Calculations on Ba3Ca2CuV3O13 [P63/m] with r²SCAN yield a crystal density of 4.40 g cm⁻³, a formation energy ΔEcp relative to the most competing phases of 57 meV atom⁻¹ and an energy of cohesion of 5.85 eV per atom.
With r²SCAN, we obtain for Gd4Si2O7S3 [I41/amd] a crystal density of 6.19 g cm⁻³, a formation energy ΔEcp relative to the most competing phases of -12 meV atom⁻¹ and an energy of cohesion of 6.52 eV per atom. In experiments on it, the density is 6.21 g/cm³ (calculated from X-ray cell).
Calculations on Pd27Te5 [F-43m] with r²SCAN yield a crystal density of 11.35 g cm⁻³, a formation energy ΔEcp relative to the most competing phases of 27 meV atom⁻¹, an energy of cohesion of 3.98 eV per atom and an electronic DOS g(EF) of 0.62 per eV per atom.
Calculations on ordered NiSe0.5S0.5 [R3m] with r²SCAN yield a crystal density of 6.32 g cm⁻³, a formation energy ΔEcp relative to the most competing phases of 32 meV atom⁻¹, an energy of cohesion of 4.07 eV per atom and an electronic DOS g(EF) of 0.34 per eV per atom.
Calculations on Sb8Te9 [R-3m] with r2SCAN+rVV10 yield a crystal density of 6.37 g cm⁻³, a formation energy ΔEcp relative to the most competing phases of -2 meV atom⁻¹, an energy of cohesion of 2.76 eV per atom and an electronic DOS g(EF) of 0.01 per eV per atom.
With r²SCAN, we obtain for CaCu3Al4O12 [Im-3] a crystal density of 4.90 g cm⁻³, a formation energy ΔEcp relative to the most competing phases of 56 meV atom⁻¹, an energy of cohesion of 5.31 eV per atom and an electronic DOS g(EF) of 0.43 per eV per atom.
With r2SCAN+U, we obtain for titania [Cmcm] a crystal density of 2.63 g cm⁻³ and a formation energy ΔEcp relative to the most competing phases of 77 meV atom⁻¹. Experimentally, TiO2 (rutile, P42/mnm) has a density of 4260 kg/m³ (298 K).
Calculations on BeTi16V7O40 [P1] with r2SCAN+U yield a crystal density of 4.32 g cm⁻³ and a formation energy ΔEcp relative to the most competing phases of 31 meV atom⁻¹.
With r2SCAN+rVV10, we obtain for GaPHF [P-3m1] a crystal density of 2.91 g cm⁻³, a formation energy ΔEcp relative to the most competing phases of 211 meV atom⁻¹ and an energy of cohesion of 3.40 eV per atom.
With r2SCAN+rVV10, we obtain for EuIn17SbSe8S9 [P3m1] a crystal density of 4.57 g cm⁻³, a formation energy ΔEcp relative to the most competing phases of 173 meV atom⁻¹ and an energy of cohesion of 3.34 eV per atom.
Calculations on CsCl-type LiPd with r²SCAN yield a crystal density of 7.26 g cm⁻³, a formation energy ΔEcp relative to the most competing phases of 23 meV atom⁻¹, an energy of cohesion of 3.23 eV per atom and an electronic DOS g(EF) of 0.28 per eV per atom.
Calculations on Gd17Bi7O36 [P3m1] with r²SCAN yield a crystal density of 8.95 g cm⁻³, a formation energy ΔEcp relative to the most competing phases of 72 meV atom⁻¹ and an energy of cohesion of 6.07 eV per atom.